Computed values

1. diamond-cubic Ge, oxygen-nitrogen pair (O_i–N_Ge), at the measured lattice, charge 0, spin 1/2, about C1 symmetry, nucleus: Ge with 4 Ge at 2.45 Å, 6.17 Å from the atom with the most spin: r2SCAN on HSE06 geometries (remark: the isotropic part lacks core polarization) ⁷³Ge Fermi contact hyperfine interaction -11.0 MHz, ⁷³Ge dipolar hyperfine constant T (A∥ = a_iso + 2T) -1.08 MHz